DFT results

With HISS, we obtain for the point defect Sr_Hf in baddeleyite-type hafnia (net spin 2 μB at charge +2 and 1 μB at charge +1, in a metastable form at charge +1) (remark: such values missed their lab check) an E_em^vert (e⁻ capture, initial q = +2) of 4.14 eV.